## intermetallic Ba2Ag5Ga5 (#38)
r2SCAN results
energy of formation: -0.3 eV per atom

## vacancy-ordered double perovskite Cs2PtBr6 (Fm-3m)
r2SCAN+rVV10 results
mean Bader basin volume (Cs): 35.7 Å³
mean Bader basin volume (Pt): 16.1 Å³
mean Bader basin volume (Br): 34.7 Å³

## MgIr2Si (Cmcm)
r2SCAN results
volume: 14 Å³ per atom

## YBiV2O8 (I-4m2)
r2SCAN shifted to the HSE06 gap results
onset of direct absorption at 1 per μm: 4.39 eV
calculated onset above band gap: 0.33 eV
onset of direct absorption at 10 per μm: 4.41 eV
direct absorption at 589 nm: 0.00 per μm
efficiency of an ideal solar cell 0.5 μm thick by direct absorption: 0.0 %

## strontium gallium sulfide (SrGa4S7) (#31)
r2SCAN shifted to the HSE06 gap results
refractive index at long wavelengths: 2.27
electronic permittivity: 5.15
refractive index at 589 nm: 2.36
birefringence at long wavelengths: 0.070
birefringence at 589 nm: 0.079
Abbe number: 19

## barium strontium magnesium arsenide (BaSrMgAs2) (#36)
r2SCAN+rVV10 results
bulk modulus: 41 GPa

## copper oxide (Cu2O) (#63)
r2SCAN results
mean electron mass: 1.20 electron masses
expt.: Cu2O (cuprite, Pn-3m): electron mass 0.99 m_e (polaron mass, before polaron correction)

## LaPdAuSn (P-6m2)
r2SCAN results
resistivity times mean free path along worst axis: 37.6 ×10⁻¹⁶ Ω m²

## intermetallic ScZrFe2 (#123)
r2SCAN results
quadrupole coupling size (Zr): 25.2 MHz
highest NQR line (Zr): 7.57 MHz
field gradient Vzz (Fe): 2.83 ×10²¹ V/m²
field gradient's asymmetry (Fe): 0.00

## cubic K3Sb (#225)
r2SCAN+rVV10 results
distance to the next valence band: 0.00 eV

## YMo2SiC (#63)
r2SCAN results
nearest neighbours (Mo–C): 1.98 Å
nearest neighbours (Mo–Si): 2.51 Å
nearest neighbours (Y–C): 2.69 Å

## intermetallic Y5Sc4 (#139)
r2SCAN results
field gradient Vzz (Sc): -0.36 ×10²¹ V/m²
field gradient's asymmetry (Sc): 0.91
quadrupole coupling size (Sc): 1.89 MHz
highest NQR line (Sc): 0.369 MHz